Computed values

compound & symmetry & system & theory & remark & result \\
\hline
gas-phase H$_2$O activation by Ir(CH$_2$CHCH$_2$)(CO)$_3$ through oxidative addition to yield IrH(CH$_2$CHCH$_2$)(OH)(CO)$_3$ & - & - & r²SCAN-D4//ωB97X-D3(BJ) & the same calculation in ωB97M-V missed its lab check on transition metals' reaction enthalpies & enthalpy of reaction at 298 K 64.4 kJ/mol \\
V$_2$N & P$\bar{3}$1m & Mn-for-vanadium substitution (Mn$_\text{V}$) & RPBE on r²SCAN geometries & - & Mn magnetic moment 2.14 Bohr magnetons \\
amorphous In-Ga-Zn oxide (In:Ga:Zn = 2:1:3) & - & O atom (bonded to 3 In at 2.08 to 2.13 Å), defect-free, quenched sample 5 & HSE06 on r²SCAN geometries & such values missed their lab check; a learned potential made the glass & ¹⁷O QCC (C_Q) 6.10 MHz \\
parallel MgCl$_2$-on-PtS$_2$ bilayer undergoing a sliding-induced stacking transition from AbC AbC to AbC BcA & - & anion positions in capital letters, lowest plane first, strained to remove the lattice mismatch & rev-vdW-DF2 & not checked against measurements & lattice const. 3.574 Å; change in the electrostatic potential step (top vacuum minus bottom vacuum) -80.9 mV; half the magnitude of the change in 2D out-of-plane polarization on switching 0.358 pC/m; ideal interlayer shear strength for sliding from AbC AbC stacking 294 MPa \\